Relaxed structures from a DFT study of interstitial Al at the C core of the basal 90° Shockley partial in SiC (P63mc)

They can include metastable forms and reference structures, such as a clean host or a free molecule. Learned potentials proposed many of the starting structures, and made any amorphous part.

The defect in the dipole's cell (AlC448Si448, charge +2, net moment 1 μB), relaxed in r2SCAN:
897
Lattice="19.5527 -20.1928 -1.5565 17.7566 20.1928 1.5522 0 0 12.3107" pbc="T T T"
C 8.89 -5.503 -0.066
C 17.579 -17.967 -0.015
Si 19.364 -17.342 -0.011
C 19.457 -15.451 -0.012
Si 15.939 -14.795 -0.013
Si 21.24 -14.821 -0.012
C 15.972 -12.905 -0.013
C 21.287 -12.923 -0.013
Si 14.207 -12.276 -0.013
Si 19.511 -12.287 -0.013
Si 24.852 -12.299 -0.019
C 14.207 -10.402 -0.014
C 19.523 -10.397 -0.012
C 24.867 -10.395 -0.014
Si 12.431 -9.793 -0.016
Si 17.743 -9.766 -0.012
Si 23.083 -9.751 -0.013
Si 28.436 -9.751 -0.016
C 12.414 -7.917 -0.021
C 17.722 -7.874 -0.012
C 23.077 -7.844 -0.01
C 28.443 -7.827 -0.009
Si 8.885 -7.36 -0.037
Si 14.175 -7.287 -0.014
Si 19.491 -7.241 -0.011
Si 24.858 -7.194 -0.009
Si 30.235 -7.2 -0.018
C 14.133 -5.408 -0.011
C 19.438 -5.351 -0.009
C 24.829 -5.285 -0.004
C 30.26 -5.286 -0.022
Si 10.65 -4.895 -0.024
Si 5.4 -4.835 -0.028
Si 15.879 -4.751 -0.008
Si 21.203 -4.706 -0.01
Si 32.079 -4.688 -0.013
Si 26.618 -4.615 0.03
C 10.657 -3.059 -0.016
C 5.474 -2.935 -0.029
C 15.778 -2.859 0
C 21.087 -2.811 -0.012
C 32.161 -2.783 -0.018
Si 3.757 -2.277 -0.001
Si 13.999 -2.26 0
Si 19.269 -2.199 -0.006
Si 24.642 -2.115 0.011
Si 30.372 -2.106 -0.03
C 3.986 -0.375 0.05
C 13.794 -0.368 0.026
C 19.058 -0.313 -0.003
C 36.004 -0.306 -0.008
C 26.563 -2.683 0.091
Si 12.014 0.224 0.06
Si 27.17 0.538 0.369
Si 9.454 0.148 1.102
C 8.07 -3.018 1.361
Si 25.079 0.534 1.403
C 8.972 2.177 1.438
C 20.23 -17.984 1.533
Si 22.025 -17.361 1.541
C 22.124 -15.47 1.528
C 16.808 -15.433 1.525
Si 18.582 -14.807 1.526
Si 23.916 -14.84 1.528
C 13.328 -12.882 1.526
C 18.626 -12.913 1.526
C 23.957 -12.937 1.523
Si 16.857 -12.281 1.525
Si 22.177 -12.291 1.525
C 11.551 -10.41 1.525
C 16.862 -10.399 1.525
C 22.193 -10.394 1.526
C 27.542 -10.402 1.523
Si 9.775 -9.811 1.522
Si 15.086 -9.778 1.525
Si 20.408 -9.76 1.527
Si 25.761 -9.747 1.525
C 9.766 -7.942 1.509
C 15.065 -7.894 1.524
C 20.393 -7.863 1.528
C 25.763 -7.83 1.529
Si 11.533 -7.33 1.524
Si 16.827 -7.258 1.527
Si 22.167 -7.223 1.529
Si 27.549 -7.182 1.534
C 6.256 -5.455 1.513
C 11.511 -5.464 1.527
C 16.774 -5.372 1.53
C 22.119 -5.331 1.53
C 27.557 -5.266 1.546
Si 8.032 -4.887 1.454
Si 13.248 -4.794 1.527
Si 18.53 -4.727 1.531
Si 23.892 -4.674 1.533
Si 29.383 -4.653 1.532
C 2.875 -2.885 1.538
C 13.173 -2.9 1.539
C 18.415 -2.834 1.533
C 23.776 -2.781 1.535
C 29.454 -2.758 1.532
Si 6.348 -2.429 1.522
Si 11.408 -2.327 1.52
Si 16.616 -2.218 1.541
Si 21.94 -2.175 1.532
Si 33.112 -2.173 1.526
C 1.33 -0.323 1.548
C 21.694 -0.293 1.53
C 33.358 -0.281 1.499
Si 19.897 0.327 1.54
Si 35.153 0.335 1.522
Si 29.924 0.395 1.523
C 19.728 2.22 1.541
Si 5.111 2.838 1.538
Si 10.797 2.784 1.538
Si 16.164 2.823 1.546
Si 21.473 2.864 1.539
Si 31.857 2.894 1.542
C 5.255 4.705 1.539
C 10.7 4.676 1.531
C 16.073 4.713 1.542
C 21.399 4.748 1.544
C 31.923 4.78 1.541
Si 7.057 5.338 1.507
Si 12.49 5.331 1.538
Si 17.845 5.355 1.542
Si 23.15 5.402 1.55
Si 28.427 5.457 1.547
C 7.081 7.241 1.527
C 12.452 7.235 1.541
C 17.801 7.25 1.542
C 23.121 7.282 1.546
C 28.428 7.323 1.541
Si 10.668 7.874 1.537
Si 16.019 7.871 1.542
Si 21.344 7.883 1.543
Si 26.653 7.913 1.546
C 10.662 9.782 1.541
C 16.008 9.764 1.543
C 21.33 9.763 1.541
C 26.646 9.776 1.537
Si 14.233 10.405 1.543
Si 19.558 10.39 1.542
Si 24.869 10.378 1.538
C 24.867 12.249 1.533
C 14.251 12.31 1.546
C 19.57 12.283 1.543
Si 16.039 12.927 1.545
Si 21.344 12.887 1.539
C 16.092 14.822 1.547
C 21.383 14.773 1.539
Si 17.884 15.442 1.546
Si 16.246 17.991 1.549
Si 27.66 -2.091 1.606
C 11.163 -0.43 1.586
C 16.395 -0.332 1.558
Si 3.117 0.292 1.567
Si 14.581 0.284 1.583
Al 7.265 1.212 1.551
C 3.339 2.183 1.552
C 14.387 2.178 1.551
C 30.084 2.289 1.557
C 24.912 2.386 1.551
Si 26.664 2.991 1.601
C 26.667 4.847 1.572
C 17.998 17.341 1.552
C 28.155 -0.239 1.736
C 6.654 -0.594 1.82
C 8.27 -0.51 2.469
Si 8.814 -2.377 2.912
Si 8.884 -7.347 3.043
C 8.879 -5.478 3.017
Si 10.622 -4.839 3.048
Si 24.683 -2.119 3.043
C 24.411 -0.237 3
C 30.818 -0.249 3.013
Si 22.556 0.359 3.048
C 6.108 2.097 3.023
C 7.97 4.724 3.045
C 17.575 -17.966 3.064
Si 19.36 -17.34 3.069
C 19.454 -15.45 3.065
Si 15.949 -14.781 3.065
Si 21.238 -14.82 3.066
C 15.979 -12.898 3.066
C 21.285 -12.922 3.064
Si 14.209 -12.278 3.067
Si 19.51 -12.287 3.065
Si 24.854 -12.298 3.061
C 14.209 -10.404 3.065
C 19.522 -10.397 3.066
C 24.868 -10.395 3.064
Si 12.434 -9.797 3.063
Si 17.742 -9.767 3.066
Si 23.084 -9.752 3.065
Si 28.436 -9.75 3.066
C 12.42 -7.926 3.058
C 17.722 -7.875 3.066
C 23.077 -7.844 3.067
C 28.443 -7.827 3.074
Si 14.177 -7.287 3.062
Si 19.49 -7.242 3.067
Si 24.859 -7.196 3.068
Si 30.235 -7.201 3.075
C 14.135 -5.407 3.063
C 19.436 -5.353 3.07
C 24.832 -5.288 3.068
C 30.262 -5.287 3.083
Si 5.4 -4.841 3.067
Si 15.878 -4.749 3.069
Si 21.201 -4.708 3.069
Si 32.085 -4.696 3.073
Si 26.621 -4.618 3.075
C 5.482 -2.955 3.077
C 10.576 -2.933 3.053
C 15.772 -2.854 3.076
C 21.081 -2.816 3.07
C 32.181 -2.802 3.077
C 26.571 -2.687 3.078
Si 3.759 -2.284 3.081
Si 13.986 -2.251 3.084
Si 19.267 -2.2 3.073
Si 30.409 -2.11 3.069
C 3.922 -0.376 3.116
C 13.699 -0.366 3.138
C 19.048 -0.316 3.072
C 35.995 -0.304 3.074
Si 0.488 0.317 3.094
Si 17.253 0.311 3.085
Si 32.559 0.361 3.051
C 11.669 2.12 3.095
C 17.074 2.204 3.082
C 22.356 2.246 3.08
C 32.711 2.255 3.075
C 27.528 2.377 3.147
Si 13.473 2.787 3.092
Si 18.831 2.843 3.078
Si 8.067 2.898 3.1
Si 24.073 2.929 3.1
Si 34.482 2.871 3.075
Si 29.277 2.999 3.092
C 13.384 4.685 3.081
C 18.745 4.729 3.08
C 24.033 4.801 3.1
C 29.302 4.851 3.081
Si 9.799 5.324 3.071
Si 15.169 5.339 3.083
Si 20.505 5.372 3.082
Si 25.785 5.444 3.106
Si 31.071 5.436 3.08
C 9.771 7.231 3.077
C 15.127 7.24 3.082
C 20.465 7.261 3.081
C 25.772 7.311 3.089
Si 7.984 7.88 3.072
Si 13.343 7.869 3.083
Si 18.687 7.876 3.081
Si 23.996 7.9 3.084
Si 29.312 7.917 3.081
C 13.335 9.771 3.083
C 18.673 9.763 3.081
C 23.985 9.769 3.078
Si 11.558 10.428 3.082
Si 16.9 10.397 3.082
Si 22.212 10.384 3.079
C 11.569 12.347 3.085
C 16.917 12.295 3.083
C 22.217 12.268 3.078
Si 18.696 12.91 3.082
Si 23.991 12.859 3.071
Si 13.367 12.954 3.083
C 18.747 14.801 3.084
C 13.41 14.852 3.084
Si 20.528 15.408 3.082
Si 15.217 15.465 3.086
C 15.325 17.364 3.087
Si 18.894 17.968 3.092
Si 5.671 0.153 3.242
Si 11.829 0.216 3.189
Si 27.874 0.565 3.442
Si 8.337 0.221 4.332
C 8.057 -3.005 4.495
Si 29.968 0.541 4.471
C 8.824 2.091 4.544
C 20.235 -17.981 4.603
Si 22.037 -17.358 4.61
C 22.123 -15.468 4.601
C 16.806 -15.435 4.604
Si 23.918 -14.85 4.598
Si 18.582 -14.808 4.606
C 13.325 -12.889 4.605
C 18.625 -12.914 4.605
C 23.958 -12.943 4.595
Si 16.857 -12.281 4.605
Si 22.178 -12.294 4.602
C 11.552 -10.41 4.601
C 16.862 -10.398 4.605
C 22.193 -10.396 4.604
C 27.542 -10.402 4.601
Si 9.775 -9.811 4.597
Si 15.086 -9.776 4.603
Si 20.41 -9.76 4.605
Si 25.761 -9.747 4.604
C 9.767 -7.944 4.582
C 15.064 -7.891 4.603
C 20.395 -7.861 4.606
C 25.761 -7.828 4.608
Si 11.531 -7.327 4.587
Si 16.826 -7.257 4.605
Si 22.17 -7.221 4.606
Si 27.544 -7.173 4.613
C 6.257 -5.467 4.597
C 11.508 -5.457 4.58
C 16.773 -5.372 4.608
C 22.126 -5.325 4.608
C 27.534 -5.242 4.625
Si 8.022 -4.879 4.555
Si 13.252 -4.801 4.602
Si 18.529 -4.727 4.609
Si 23.904 -4.667 4.606
Si 29.338 -4.601 4.608
C 2.88 -2.877 4.623
C 13.183 -2.917 4.611
C 18.413 -2.834 4.612
C 23.81 -2.766 4.598
C 29.336 -2.629 4.604
Si 11.421 -2.365 4.627
Si 6.37 -2.33 4.619
Si 16.616 -2.218 4.616
Si 21.952 -2.173 4.602
Si 33.122 -2.174 4.607
C 1.344 -0.323 4.643
C 16.407 -0.332 4.622
C 21.695 -0.293 4.579
C 33.358 -0.282 4.605
Si 14.602 0.286 4.64
Si 19.896 0.327 4.601
Si 35.151 0.336 4.616
Si 25.119 0.387 4.599
C 3.381 2.179 4.626
C 14.403 2.181 4.625
C 19.723 2.219 4.616
C 24.959 2.285 4.632
C 30.142 2.391 4.62
Si 10.724 2.701 4.62
Si 5.208 2.778 4.644
Si 16.172 2.826 4.621
Si 21.466 2.864 4.616
Si 31.891 2.937 4.616
C 10.667 4.63 4.614
C 5.269 4.676 4.608
C 16.077 4.714 4.62
C 21.396 4.75 4.62
C 26.665 4.834 4.648
C 31.942 4.809 4.617
Si 7.062 5.335 4.614
Si 12.471 5.307 4.62
Si 17.848 5.356 4.62
Si 23.144 5.415 4.626
Si 28.427 5.447 4.63
C 7.082 7.24 4.611
C 12.442 7.222 4.619
C 17.803 7.251 4.62
C 23.117 7.29 4.623
C 28.428 7.316 4.622
Si 10.664 7.872 4.62
Si 16.02 7.872 4.62
Si 21.342 7.887 4.621
Si 26.653 7.912 4.625
C 10.662 9.781 4.62
C 16.009 9.765 4.62
C 21.328 9.765 4.619
C 26.645 9.775 4.614
Si 14.233 10.408 4.621
Si 19.557 10.391 4.62
Si 24.87 10.38 4.615
C 14.251 12.313 4.622
C 19.569 12.282 4.621
C 24.868 12.254 4.61
Si 16.039 12.928 4.622
Si 21.343 12.885 4.619
C 16.092 14.823 4.624
C 21.382 14.77 4.62
Si 17.884 15.444 4.625
C 17.997 17.345 4.631
Si 16.243 17.991 4.628
Si 27.378 -2.063 4.673
C 6.593 -0.417 4.715
Si 3.145 0.289 4.681
Si 26.67 2.973 4.674
C 11.024 -0.531 4.837
C 26.894 -0.232 4.798
C 9.485 -0.554 5.521
Si 8.977 -2.392 5.976
C 17.581 -17.966 6.139
Si 19.368 -17.341 6.143
C 19.458 -15.451 6.143
Si 15.939 -14.795 6.143
Si 21.242 -14.823 6.143
C 15.972 -12.905 6.143
C 21.287 -12.924 6.142
Si 14.207 -12.276 6.142
Si 19.512 -12.287 6.142
Si 24.855 -12.305 6.136
C 14.207 -10.402 6.141
C 19.523 -10.397 6.143
C 24.867 -10.398 6.141
Si 12.431 -9.792 6.14
Si 17.744 -9.766 6.143
Si 23.084 -9.753 6.143
Si 28.437 -9.751 6.14
C 12.413 -7.916 6.134
C 17.723 -7.874 6.143
C 23.077 -7.845 6.145
C 28.443 -7.827 6.146
Si 8.885 -7.359 6.118
Si 14.174 -7.285 6.141
Si 19.491 -7.241 6.145
Si 24.858 -7.195 6.147
Si 30.235 -7.2 6.138
C 8.89 -5.504 6.09
C 14.131 -5.406 6.144
C 19.438 -5.352 6.146
C 30.26 -5.286 6.134
Si 10.648 -4.891 6.135
Si 5.403 -4.828 6.135
Si 15.878 -4.75 6.147
Si 21.203 -4.706 6.146
Si 32.079 -4.688 6.143
C 10.653 -3.056 6.144
C 5.483 -2.936 6.138
C 21.087 -2.811 6.143
C 32.161 -2.783 6.137
Si 19.27 -2.199 6.148
Si 30.372 -2.106 6.125
C 24.234 -0.262 6.103
C 36.004 -0.305 6.148
C 30.64 -0.216 6.078
Si 22.491 0.35 6.128
Si 32.491 0.371 6.123
Si 7.961 2.738 6.124
C 7.964 4.654 6.132
C 24.829 -5.285 6.151
Si 26.618 -4.615 6.186
C 15.776 -2.858 6.154
C 26.563 -2.683 6.246
Si 3.779 -2.252 6.165
Si 13.995 -2.256 6.157
Si 24.642 -2.115 6.166
C 4.048 -0.353 6.225
C 13.788 -0.366 6.181
C 19.058 -0.313 6.151
Si 12.001 0.229 6.227
Si 0.483 0.32 6.168
Si 17.248 0.31 6.164
C 6.109 2.133 6.185
C 11.702 2.125 6.152
C 17.073 2.203 6.162
C 22.347 2.245 6.151
C 32.699 2.256 6.154
C 27.516 2.354 6.226
Si 13.483 2.799 6.158
Si 18.832 2.84 6.158
Si 24.068 2.933 6.154
Si 29.268 2.947 6.174
Si 34.478 2.868 6.156
C 13.39 4.691 6.158
C 18.745 4.728 6.159
C 24.03 4.802 6.158
C 29.295 4.82 6.167
Si 9.771 5.298 6.151
Si 15.171 5.342 6.158
Si 20.506 5.371 6.16
Si 25.785 5.441 6.18
Si 31.064 5.425 6.158
C 9.763 7.219 6.153
C 15.128 7.241 6.158
C 20.466 7.26 6.16
C 25.771 7.309 6.166
Si 7.984 7.88 6.153
Si 13.343 7.866 6.158
Si 18.687 7.876 6.159
Si 23.996 7.899 6.162
Si 29.312 7.918 6.158
C 13.336 9.768 6.158
C 18.673 9.763 6.159
C 23.985 9.768 6.155
Si 11.56 10.422 6.16
Si 16.9 10.397 6.16
Si 22.212 10.383 6.157
C 11.575 12.336 6.163
C 16.917 12.296 6.161
C 22.217 12.266 6.156
Si 18.697 12.911 6.16
Si 23.992 12.855 6.152
Si 13.369 12.951 6.164
C 13.416 14.849 6.166
C 18.748 14.803 6.162
Si 20.53 15.415 6.164
Si 15.22 15.464 6.165
C 15.331 17.363 6.168
Si 18.899 17.97 6.175
Si 5.923 0.234 6.301
Si 27.17 0.538 6.525
Si 9.414 0.206 7.369
C 8.07 -3.03 7.517
Si 8.03 -4.885 7.611
Si 25.079 0.534 7.558
C 8.976 2.099 7.58
C 20.232 -17.983 7.686
Si 22.033 -17.362 7.685
C 22.123 -15.47 7.684
C 16.809 -15.433 7.681
Si 18.583 -14.807 7.681
Si 23.918 -14.849 7.675
C 13.328 -12.882 7.682
C 18.626 -12.914 7.681
C 23.957 -12.942 7.678
Si 16.857 -12.281 7.68
Si 22.178 -12.293 7.68
C 11.551 -10.41 7.68
C 16.862 -10.399 7.681
C 22.193 -10.396 7.682
C 27.542 -10.403 7.678
Si 9.775 -9.811 7.677
Si 15.086 -9.778 7.68
Si 20.409 -9.761 7.682
Si 25.761 -9.749 7.68
C 9.767 -7.943 7.664
C 15.065 -7.894 7.679
C 20.393 -7.863 7.684
C 25.763 -7.83 7.684
Si 11.532 -7.329 7.679
Si 16.827 -7.258 7.682
Si 22.168 -7.224 7.684
Si 27.549 -7.183 7.689
C 6.257 -5.463 7.668
C 11.51 -5.464 7.682
C 16.775 -5.372 7.685
C 22.119 -5.331 7.686
C 27.556 -5.266 7.701
Si 13.246 -4.79 7.683
Si 18.53 -4.727 7.685
Si 23.892 -4.674 7.688
Si 29.383 -4.653 7.687
C 2.88 -2.879 7.692
C 13.17 -2.897 7.695
C 18.415 -2.834 7.688
C 23.776 -2.781 7.69
C 29.453 -2.758 7.687
Si 6.369 -2.372 7.678
Si 11.402 -2.315 7.68
Si 16.616 -2.218 7.694
Si 21.94 -2.175 7.687
Si 33.111 -2.173 7.681
C 11.158 -0.42 7.746
C 1.336 -0.322 7.703
C 16.397 -0.332 7.711
C 21.694 -0.293 7.685
C 33.356 -0.281 7.654
Si 3.136 0.296 7.718
Si 14.583 0.284 7.736
Si 19.897 0.327 7.694
Si 35.152 0.336 7.677
Si 29.924 0.395 7.678
C 3.356 2.188 7.704
C 14.391 2.178 7.707
C 19.728 2.219 7.697
C 30.084 2.288 7.712
C 24.912 2.386 7.706
Si 5.176 2.8 7.701
Si 10.767 2.766 7.678
Si 16.165 2.823 7.701
Si 21.473 2.864 7.694
Si 31.857 2.894 7.697
C 5.254 4.695 7.692
C 10.695 4.665 7.689
C 16.074 4.713 7.698
C 21.399 4.748 7.699
C 26.667 4.847 7.727
C 31.923 4.78 7.697
Si 7.059 5.321 7.669
Si 12.481 5.323 7.696
Si 17.846 5.355 7.698
Si 23.15 5.402 7.705
Si 28.427 5.457 7.702
C 7.081 7.235 7.684
C 12.448 7.23 7.696
C 17.801 7.25 7.698
C 23.121 7.281 7.701
C 28.428 7.322 7.696
Si 10.663 7.864 7.695
Si 16.019 7.871 7.698
Si 21.345 7.883 7.698
Si 26.653 7.913 7.702
C 10.661 9.777 7.697
C 16.009 9.765 7.699
C 21.33 9.762 7.696
C 26.646 9.776 7.692
Si 14.233 10.405 7.699
Si 19.559 10.391 7.697
Si 24.87 10.377 7.694
C 24.868 12.248 7.688
C 14.251 12.31 7.701
C 19.571 12.283 7.698
Si 16.039 12.927 7.701
Si 21.345 12.888 7.696
C 16.092 14.822 7.703
C 21.386 14.773 7.697
Si 17.884 15.443 7.703
C 17.997 17.341 7.709
Si 16.247 17.991 7.706
Si 27.66 -2.091 7.762
Si 26.664 2.991 7.756
C 6.743 -0.53 7.909
C 28.155 -0.239 7.892
C 8.27 -0.523 8.628
Si 8.811 -2.361 9.057
Si 7.949 2.731 9.118
C 17.575 -17.966 9.219
Si 19.36 -17.341 9.221
C 19.455 -15.45 9.221
Si 15.949 -14.782 9.22
Si 21.238 -14.821 9.219
C 15.979 -12.898 9.221
C 21.285 -12.922 9.219
Si 14.21 -12.278 9.222
Si 19.51 -12.287 9.22
Si 24.855 -12.301 9.212
C 14.209 -10.405 9.22
C 19.522 -10.397 9.221
C 24.868 -10.396 9.219
Si 12.434 -9.797 9.218
Si 17.742 -9.767 9.221
Si 23.084 -9.752 9.22
Si 28.436 -9.751 9.219
C 12.42 -7.927 9.212
C 17.721 -7.875 9.221
C 23.077 -7.845 9.222
C 28.443 -7.827 9.229
Si 8.884 -7.348 9.198
Si 14.177 -7.287 9.216
Si 19.49 -7.242 9.222
Si 24.859 -7.196 9.223
Si 30.235 -7.201 9.23
C 8.879 -5.482 9.172
C 14.136 -5.409 9.217
C 19.436 -5.353 9.225
C 24.832 -5.289 9.224
C 30.261 -5.287 9.238
Si 5.402 -4.836 9.213
Si 10.621 -4.838 9.201
Si 15.879 -4.749 9.224
Si 21.201 -4.708 9.224
Si 32.085 -4.696 9.228
Si 26.621 -4.618 9.23
C 5.485 -2.955 9.217
C 10.575 -2.938 9.209
C 15.775 -2.854 9.231
C 21.081 -2.816 9.225
C 32.18 -2.802 9.232
C 26.571 -2.687 9.233
Si 3.772 -2.264 9.228
Si 13.99 -2.251 9.237
Si 19.267 -2.2 9.228
Si 24.683 -2.119 9.199
Si 30.409 -2.11 9.224
C 19.049 -0.316 9.227
C 35.992 -0.304 9.226
C 24.411 -0.237 9.155
C 30.818 -0.249 9.169
Si 0.485 0.318 9.24
Si 17.254 0.31 9.24
Si 22.556 0.359 9.203
Si 32.559 0.361 9.206
C 6.072 2.123 9.229
C 11.675 2.119 9.243
C 17.074 2.203 9.238
C 22.356 2.246 9.236
C 32.711 2.255 9.23
Si 13.469 2.786 9.245
Si 18.831 2.843 9.234
Si 34.483 2.871 9.229
Si 29.277 2.999 9.247
C 7.959 4.647 9.183
C 13.384 4.683 9.236
C 18.745 4.729 9.236
C 29.302 4.851 9.237
Si 9.769 5.291 9.22
Si 15.168 5.338 9.237
Si 20.505 5.372 9.237
Si 31.071 5.436 9.236
C 9.762 7.214 9.232
C 15.126 7.24 9.237
C 20.466 7.261 9.237
C 25.772 7.311 9.245
Si 7.984 7.877 9.224
Si 13.341 7.866 9.236
Si 18.687 7.876 9.236
Si 23.996 7.9 9.24
Si 29.312 7.917 9.236
C 13.334 9.77 9.238
C 18.673 9.763 9.236
C 23.985 9.768 9.233
Si 11.557 10.426 9.236
Si 16.9 10.397 9.237
Si 22.213 10.384 9.235
C 11.569 12.346 9.24
C 16.918 12.296 9.238
C 22.217 12.266 9.233
Si 18.697 12.911 9.238
Si 23.991 12.857 9.226
Si 13.366 12.953 9.238
C 18.749 14.803 9.24
C 13.41 14.852 9.239
Si 20.531 15.416 9.237
Si 15.217 15.465 9.241
C 15.323 17.364 9.241
Si 18.9 17.972 9.247
C 3.961 -0.36 9.258
C 13.71 -0.366 9.291
Si 5.748 0.229 9.275
Si 11.845 0.216 9.334
C 27.528 2.377 9.302
Si 24.073 2.929 9.256
C 24.033 4.8 9.255
Si 25.785 5.443 9.261
Si 27.874 0.565 9.597
Si 8.33 0.217 10.454
C 8.054 -3.012 10.646
Si 29.968 0.541 10.627
C 8.814 2.089 10.643
Si 23.914 -14.84 10.748
C 9.767 -7.945 10.737
Si 11.532 -7.328 10.742
C 6.256 -5.467 10.748
C 11.51 -5.46 10.734
Si 8.021 -4.881 10.706
Si 6.365 -2.338 10.743
C 21.695 -0.294 10.734
Si 10.714 2.699 10.75
Si 7.064 5.323 10.73
C 20.228 -17.983 10.76
Si 22.023 -17.358 10.759
C 22.122 -15.468 10.758
C 16.806 -15.435 10.76
Si 18.582 -14.809 10.761
C 13.325 -12.889 10.761
C 18.625 -12.914 10.76
C 23.957 -12.938 10.752
Si 16.857 -12.281 10.761
Si 22.177 -12.291 10.757
C 11.552 -10.41 10.757
C 16.862 -10.398 10.761
C 22.193 -10.395 10.759
C 27.541 -10.403 10.755
Si 9.776 -9.812 10.752
Si 15.086 -9.776 10.758
Si 20.409 -9.76 10.76
Si 25.761 -9.746 10.758
C 15.064 -7.892 10.758
C 20.394 -7.861 10.761
C 25.761 -7.828 10.763
Si 16.826 -7.258 10.76
Si 22.17 -7.221 10.761
Si 27.544 -7.173 10.768
C 16.774 -5.372 10.763
C 22.126 -5.325 10.763
C 27.534 -5.242 10.78
Si 13.255 -4.805 10.756
Si 18.529 -4.727 10.764
Si 23.904 -4.667 10.761
Si 29.338 -4.601 10.764
C 2.877 -2.879 10.766
C 13.191 -2.924 10.765
C 18.414 -2.835 10.767
C 23.81 -2.766 10.753
C 29.336 -2.629 10.759
Si 11.432 -2.375 10.772
Si 16.618 -2.219 10.77
Si 21.952 -2.173 10.757
Si 33.122 -2.174 10.762
Si 27.378 -2.063 10.828
C 6.58 -0.439 10.805
C 1.338 -0.324 10.787
C 16.41 -0.332 10.778
C 33.358 -0.283 10.76
Si 3.134 0.289 10.792
Si 14.608 0.286 10.793
Si 19.896 0.327 10.756
Si 35.151 0.336 10.77
Si 25.119 0.387 10.754
C 3.368 2.177 10.791
C 14.401 2.18 10.781
C 19.723 2.219 10.772
C 24.959 2.285 10.787
C 30.142 2.391 10.775
Si 5.187 2.788 10.769
Si 16.17 2.825 10.777
Si 21.466 2.864 10.772
Si 31.891 2.937 10.771
Si 26.67 2.973 10.83
C 10.664 4.627 10.767
C 5.266 4.681 10.778
C 16.077 4.714 10.775
C 21.396 4.75 10.775
C 26.665 4.833 10.803
C 31.943 4.809 10.773
Si 12.468 5.305 10.771
Si 17.848 5.356 10.775
Si 23.144 5.414 10.781
Si 28.427 5.447 10.785
C 7.082 7.234 10.758
C 12.441 7.22 10.773
C 17.803 7.25 10.775
C 23.117 7.289 10.778
C 28.428 7.316 10.777
Si 10.662 7.867 10.768
Si 16.02 7.871 10.774
Si 21.342 7.886 10.776
Si 26.654 7.912 10.78
C 10.661 9.779 10.773
C 16.009 9.765 10.775
C 21.328 9.764 10.774
C 26.646 9.774 10.77
Si 14.233 10.407 10.775
Si 19.558 10.391 10.775
Si 24.871 10.379 10.771
C 14.251 12.313 10.777
C 19.569 12.282 10.776
C 24.868 12.252 10.765
Si 16.039 12.928 10.777
Si 21.344 12.886 10.772
C 16.092 14.823 10.779
C 21.384 14.77 10.772
Si 17.884 15.444 10.778
C 17.995 17.344 10.783
Si 16.243 17.992 10.781
C 11.056 -0.543 10.972
C 26.894 -0.232 10.953
C 9.529 -0.559 11.613
Si 8.982 -2.403 12.11
C 30.641 -0.216 12.233
Si 8.014 2.817 12.154
C 24.234 -0.261 12.258
Si 5.781 0.155 12.292
Si 0.482 0.319 12.318
Si 17.248 0.31 12.321
Si 22.491 0.35 12.284
Si 32.492 0.371 12.278
C 11.685 2.123 12.307
C 17.072 2.203 12.318
C 22.348 2.245 12.306
C 32.699 2.256 12.309
Si 13.48 2.799 12.311
Si 18.831 2.84 12.314
Si 24.068 2.933 12.309
Si 29.269 2.947 12.33
Si 34.478 2.868 12.311
C 7.966 4.684 12.273
C 13.389 4.691 12.311
C 18.744 4.728 12.314
C 24.03 4.802 12.313
C 29.295 4.82 12.323
Si 9.787 5.313 12.297
Si 15.172 5.341 12.311
Si 20.505 5.371 12.315
Si 25.785 5.441 12.335
Si 31.064 5.425 12.314
C 9.766 7.225 12.309
C 15.128 7.241 12.313
C 20.465 7.26 12.315
C 25.772 7.309 12.321
Si 7.984 7.879 12.3
Si 13.343 7.867 12.31
Si 18.687 7.876 12.314
Si 23.996 7.899 12.317
Si 29.312 7.918 12.313
C 13.336 9.769 12.313
C 18.673 9.763 12.314
C 23.985 9.768 12.311
Si 11.56 10.423 12.313
Si 16.9 10.397 12.315
Si 22.212 10.383 12.312
C 11.575 12.336 12.317
C 16.917 12.295 12.316
C 22.217 12.265 12.311
Si 18.696 12.911 12.315
Si 23.991 12.855 12.305
Si 13.369 12.951 12.318
C 13.416 14.849 12.321
C 18.747 14.803 12.316
Si 20.528 15.413 12.311
Si 15.22 15.464 12.319
C 15.331 17.363 12.322
Si 18.896 17.969 12.323
C 6.101 2.107 12.377
C 27.516 2.354 12.381
